DFT results

Calculations on ScCrO3 [Pnma] with r²SCAN+U yield a second-order elastic constant C44 of 80.4 GPa, a second-order elastic constant C55 of 131 GPa and a second-order elastic constant C66 of 112 GPa.
With r2SCAN, we obtain for Ta3Cr8Al [P3m1] a second-order elastic constant C11 of 383 GPa, a second-order elastic constant C12 of 179 GPa, a second-order elastic constant C13 of 172 GPa, a second-order elastic constant C33 of 385 GPa, a second-order elastic constant C44 of 77.7 GPa and a second-order elastic constant C14 of 2.0 GPa.
Calculations on Sr2MgF6 [I4/mmm] with r2SCAN yield a second-order elastic constant C11 of 162 GPa, a second-order elastic constant C12 of 25.2 GPa, a second-order elastic constant C13 of 48.4 GPa, a second-order elastic constant C33 of 92.7 GPa, a second-order elastic constant C44 of 27.2 GPa and a second-order elastic constant C66 of 30.5 GPa.
Calculations on MgMn4O8 [Pc, #7] with r²SCAN+U yield a second-order elastic constant C44 of 76.4 GPa, a second-order elastic constant C55 of 77.5 GPa, a second-order elastic constant C66 of 40.0 GPa, a second-order elastic constant C15 of -5.8 GPa, a second-order elastic constant C25 of -0.6 GPa and a second-order elastic constant C35 of -0.9 GPa.